Computed values

| Compound | Space group | System | Method | Result |
|---|---|---|---|---|
| orthorhombic beryllium zinc fluoride Be$_{2}$ZnF$_{6}$ | C222 | - | r2SCAN meta-GGA | maximum first-shell bond length around beryllium 1.547 Å |
| monoclinic Be$_{2}$Zn$_{2}$STe$_{3}$ | Cm | ε$_{biax}$ = +2% in the (001) plane | DFT (PBEsol) | maximum first-shell bond length around beryllium 2.141 Å; out-of-plane strain ε$_{⊥}$ for the (001) orientation -1.567 % |